LaYMo2N6 (Pm)
functional: DFT (PBEsol)
remark: doubtful: the cell and its end members may not have kept one structure
formation energy referenced to the P21/m phases of YMoN3 and LaMoN3: 16.90 meV per atom